First-principles data

r²SCAN+rVV10 run on H2S3Cl3F3 in P1 finished: average volume per atom = 18.3 Å³ per atom